Computed values

compound; symmetry; case; experimental value; theory; remark; result
Pd2Pt6Ga; Imm2; -; -; HSE06; -; cell volume per atom 15 Å³ per atom
ordered MgPbS₀.₅Se₁.₅; P3m1; -; -; LDA; -; CBM effective mass 0.62 m_0
Ba₃As₂Sb; P6̄2m; under biaxial strain of -3.6% in the (101̄0) plane; -; r²SCAN; -; cell volume per atom 37 Å³ per atom
InLiO₂; P6₃/mmc; -; -; r²SCAN; -; cell volume per atom 14 Å³ per atom
Ge₃Sc₂Se₃Te₃; R3m; -; -; LDA; -; DOS near EF (about ±0.4 eV) 0.226 states/eV per atom
Ta₅W₄Co; P4/mmm; -; -; N12; -; E_form -0.1 eV/atom
BaCaNH; P6₃mc; -1.2% [0001] uniaxial strain; -; HSE06; -; "unit cell dimension a 4.302 Å; c 9.566 Å; crystallographic density Dx 4.168 g/cc; average nearest-neighbour interatomic distance 2.413 Å; minimum distance from Ba to its nearest neighbors 2.493 Å; ⟨ε⊥⟩ 0.176 %"
orthorhombic LaTaO₄; -; -3% [100] uniaxial strain; -; SevenNet-0+D3(BJ) (machine-learned potential); -; "total energy per atom referenced to zero strain 11.08 meV per atom; uniaxial stress (+ tensile, − compressive) -8.370 GPa"
1T-TiSe₂; -; -1.5% [11̄00] uniaxial strain; unstrained TiSe2 (P-3m1): refractive index = 5.92; LDA; -; "power reflection coefficient at 589 nm 29.15 %; refractive index n (λ = 589 nm) 2.247; extinction coefficient at 589 nm 1.464; refractive index n (λ = 193 nm) 1.117; extinction coefficient at 193 nm 1.474"
BiO₂; C2/c; under biaxial strain of +3% in the (100) plane; unstrained BiO2 (monoclinic, C2/c): optical gap = 2.0 eV (powder, UV-Vis diffuse reflectance); GLLB-SC; -; theoretical energy band gap 2.1 eV
PbRuO₃; Pnma; at a pressure of 8 GPa; -; HSE06; -; highest spin moment of any atom 1.380 μB
FeCo3Ni3; I4mm; -; -; HSE06; -; "DOS near EF (about ±0.2 eV) 0.393 states/eV per atom; spin polarization near the Fermi level -52.79 %; highest spin moment of any atom 3.223 μB"
Al4SbAs3; Amm2; -; -; MACE-MPA-0 (machine-learned potential); -; lowest zone-center optical phonon frequency (negative if imaginary) 61.17 cm⁻¹
TiOBr; Pmmn; -; -; r²SCAN; -; DOS near EF (about ±0.2 eV) 0.544 states/eV per atom
HgZnSSe; P63mc; -; -; MACE-MPA-0 (machine-learned potential); -; "elastic tensor component C44 15.55 GPa; Poisson's ratio (Voigt–Reuss–Hill average) 0.339; longitudinal acoustic velocity (polycrystalline average) 3.532 km/s; transverse acoustic velocity vT in polycrystalline form 1.743 km/s; θD^el 198.4 K"
RuIr₂Co₂; P3̄m1; 120° magnetic spiral; -; GGA-PBEsol; -; "highest spin moment of any atom 1.038 μB; DOS near EF (about ±0.4 eV) 1.501 states/eV per atom"
InAlSe2; P4/mmm; -; -; PET-OMat-S (machine-learned potential); -; cell volume per atom 24 Å³ per atom
HgInGa₄S₈; P4̄2m; -; -; HSE06; doubtful: it includes the strain energy of another functional's geometry; E_form -0.6 eV/atom
HfTi2PdNi3As4; Pm; -; -; rev-vdW-DF2; -; theoretical energy band gap 0.0 eV
C₄H₅N₃Se; P1̄; at a pressure of 3 GPa; -; HISS; -; theoretical energy band gap 4.6 eV
CaPb₂S₃; I4/mmm; -; -; HSE06; -; E_form -1.1 eV/atom
ordered Ge₃Sn₀.₅Si₁.₅C₃; Pm; under biaxial strain of +1% in the (001) plane; -; r²SCAN; -; theoretical energy band gap 0.5 eV
NiAgSn₂; P2₁/m; -4.5% [010] uniaxial strain; -; GGA-PBEsol; -; "DOS near EF (about ±0.2 eV) 0.373 states/eV per atom; total energy per atom referenced to zero strain 2.201 meV per atom; uniaxial stress (+ tensile, − compressive) -0.765 GPa"
C12O12Ru4S4; I-43m; -; -; rVV10; doubtful; hole eff. mass (directional harmonic avg.) 6.100 m_0